Task: estimate the PET-OMat-S (machine-learned potential) result for Zr₂IrNi₃Si₄ (space group P-4m2) (biaxial ε∥ = +0.5%, (001) plane).
Answer: elastic strain energy 0.408 meV/atom and mean in-plane normal stress in the tension-positive convention 0.923 GPa

Task: estimate the GFN1-xTB (tight binding) result for Ge3Si2C (space group Cm) (+1% biaxial strain in the (001) plane).
Answer: elastic strain energy 1.963 meV/atom and mean in-plane normal stress in the tension-positive convention 1.714 GPa

Q: What does rVV10 give for C₁₂H₁₀Cl₂ZnN₂O₄ (space group P-1) (+3% [100] uniaxial strain)?
A: The elastic strain energy is 0.699 meV/atom and the σ (uniaxial, tension positive) is 0.693 GPa.

Q: What does rev-vdW-DF2 give for Bi₃SbSeTe₅ (space group Pm) (+1% biaxial strain in (001), no Poisson relaxation)?
A: The elastic strain energy is 1.766 meV/atom and the mean in-plane normal stress in the tension-positive convention is 0.848 GPa.

Q: What does GGA-PBEsol give for alpha-copper gallium oxide (-0.75% [11-20] uniaxial strain)?
A: The elastic strain energy is 0.407 meV/atom and the σ (uniaxial, tension positive) is -1.591 GPa.

Q: What does r²SCAN give for Sr3Sb2O8 (space group R-3m) (-2% biaxial strain in the (0001) plane)?
A: The elastic strain energy is 5.477 meV/atom and the mean in-plane normal stress in the tension-positive convention is -2.674 GPa.

Task: estimate the MEAM (force field) result for A15 V₃Pd (space group Pm-3n) (strained +3.38% in shear between [001] and [110]).
Answer: elastic strain energy 3.277 meV/atom and τ 2.165 GPa

Q: What does SevenNet-l3i5 (machine-learned potential) give for Ti₄Ru₅Al (space group P4/mmm) (+2.4% [100] uniaxial strain)?
A: The elastic strain energy is 5.899 meV/atom and the σ (uniaxial, tension positive) is 5.413 GPa.